DFT results

At the DFT-r2SCAN level, RuCuBi2O6 in R3 (remark: not the ground state; doubtful: this method may have relaxed the cell to another structure than the given one) shows a volume of 12.6 Å3/atom.
At the DFT-PBEsol level, ZnCdAt4 in I-4 (1 + 1 superlattice) shows a formation enthalpy of -0.57 eV/atom.